[r²SCAN] low-density amorphous InGaZnO₄ (5.53 g/cm³), Ga atom (bonded to 4 O; 3.93 Å from the defect) at an O vacancy holding one H (charge -1; as H on metal; the missing O was bonded to 3 In and 1 Ga; nearest metals Zn at 1.4 Å, In at 1.8 Å, In at 2.3 Å, Ga at 3.0 Å and Ga at 3.5 Å) (remark: such values missed their lab check; a learned potential made the glass; metals trap two of the electrons, and in HSE06 such forms are almost never as stable as charge +1; includes a lasting rearrangement of the glass): ⁷¹Ga quadrupolar coupling constant C_Q = 19.1 MHz, η (EFG) = 0.77
[HSE06 on r²SCAN geometries] amorphous In-Ga-Zn oxide (In:Ga:Zn = 1:3:2), Ga atom (bonded to 4 O; 2.80 Å from the defect) at an O vacancy (charge +2; the missing O was bonded to 1 In and 2 Ga; nearest metals Ga at 2.3 Å, In at 2.3 Å, Ga at 2.8 Å, Ga at 3.2 Å and Ga at 3.2 Å) (remark: such values missed their lab check; a learned potential made the glass): ⁷¹Ga quadrupolar coupling constant C_Q = -9.3 MHz
[LAK on r²SCAN geometries] a-In–Ga–Zn–O with cation ratio In:Ga:Zn = 3:1:2, Ga atom (bonded to 5 O; 3.58 Å from the defect) at an O vacancy (charge 0; the missing O was bonded to 1 In, 1 Ga and 2 Zn; nearest metals In at 1.4 Å, Zn at 1.8 Å, Zn at 2.6 Å, Ga at 3.0 Å and Ga at 3.6 Å) (remark: such values missed their lab check; a learned potential made the glass): ⁷¹Ga quadrupolar coupling constant C_Q = -12.6 MHz
[LAK on r²SCAN geometries] amorphous Ga-Zn mixed oxide with a molar Ga-to-Zn ratio of 5:1, Ga atom (bonded to 5 O; 3.53 Å from the defect) at interstitial H (charge -1; as a hydroxyl; nearest metals Ga at 2.3 Å, Zn at 2.8 Å, Ga at 3.0 Å, Ga at 3.1 Å and Ga at 3.1 Å) (remark: such values missed their lab check; a learned potential made the glass; metals trap two of the electrons, and in HSE06 such forms are almost never as stable as charge +1): ⁷¹Ga quadrupolar coupling constant C_Q = 14.3 MHz
[HSE06 on r²SCAN geometries] a-In–Ga–Zn–O with cation ratio In:Ga:Zn = 1:2:1, Ga atom (bonded to 5 O; 3.86 Å from the defect) at an O vacancy holding two H (charge +2; as one H on metal and a hydroxyl; the missing O was bonded to 2 In, 1 Ga and 1 Zn; nearest metals Zn at 2.0 Å, Ga at 2.1 Å, In at 2.5 Å, In at 2.9 Å and Ga at 3.2 Å) (remark: such values missed their lab check; a learned potential made the glass): ⁷¹Ga quadrupolar coupling constant C_Q = -12.6 MHz
[HSE06 on r²SCAN geometries] amorphous In-Ga-Zn oxide (In:Ga:Zn = 1:4:1), Ga atom (bonded to 4 O; 3.74 Å from the defect) at interstitial H (charge +1; as a hydroxyl; nearest metals In at 2.5 Å, In at 2.7 Å, Ga at 3.0 Å, In at 3.2 Å and In at 3.3 Å) (remark: such values missed their lab check; a learned potential made the glass): ⁷¹Ga quadrupolar coupling constant C_Q = 25.3 MHz
[HSE06 on r²SCAN geometries] amorphous Ga₂O₃ (a-Ga₂O₃), Ga atom (bonded to 5 O; 2.99 Å from the defect) at interstitial H (charge +1; as a hydroxyl; nearest metals Ga at 2.2 Å, Ga at 2.3 Å, Ga at 2.6 Å, Ga at 2.9 Å and Ga at 2.9 Å) (remark: such values missed their lab check; a learned potential made the glass; includes a lasting rearrangement of the glass): ⁷¹Ga quadrupolar coupling constant C_Q = -21.2 MHz
[LAK on r²SCAN geometries] amorphous Ga-Zn mixed oxide with a molar Ga-to-Zn ratio of 2:1, Ga atom (bonded to 5 O at 1.85 to 1.99 Å), pristine, quenched model 2 (remark: such values missed their lab check; a learned potential made the glass): ⁷¹Ga quadrupolar coupling constant C_Q = 18.8 MHz
[LAK on r²SCAN geometries] a-In–Ga–Zn–O with cation ratio In:Ga:Zn = 2:1:2, Ga atom (bonded to 4 O; 3.74 Å from the defect) at interstitial H (charge -1; as a hydroxyl; nearest metals Zn at 2.3 Å, Ga at 2.5 Å, Ga at 2.5 Å, Zn at 2.6 Å and Zn at 2.8 Å) (remark: such values missed their lab check; a learned potential made the glass; metals trap two of the electrons, and in HSE06 such forms are almost never as stable as charge +1): ⁷¹Ga quadrupolar coupling constant C_Q = 19.3 MHz
[r²SCAN] amorphous In-Ga mixed oxide with a molar In-to-Ga ratio of 1:5, Ga atom (bonded to 6 O at 1.91 to 2.20 Å), pristine, quenched model 2 (remark: such values missed their lab check; a learned potential made the glass): ⁷¹Ga quadrupolar coupling constant C_Q = 8.2 MHz, η (EFG) = 0.23
[HSE06 on r²SCAN geometries] a-In–Ga–Zn–O with cation ratio In:Ga:Zn = 5:1:6, Ga atom (bonded to 5 O; 3.66 Å from the defect) at an O vacancy holding one H (charge -1; as H on metal; the missing O was bonded to 1 In and 3 Zn; nearest metals Zn at 1.6 Å, Zn at 1.8 Å, In at 2.0 Å, Zn at 2.2 Å and Zn at 3.1 Å) (remark: such values missed their lab check; a learned potential made the glass; it may ionize in a larger cell; metals trap two of the electrons, and in HSE06 such forms are almost never as stable as charge +1): ⁷¹Ga quadrupolar coupling constant C_Q = -22.9 MHz
[r²SCAN with semicore states] a-In–Ga–Zn–O with cation ratio In:Ga:Zn = 1:1:2, Ga atom (bonded to 5 O at 1.87 to 2.15 Å), pristine, quenched model 4 (remark: such values missed their lab check; a learned potential made the glass): ⁷¹Ga quadrupolar coupling constant C_Q = -13.7 MHz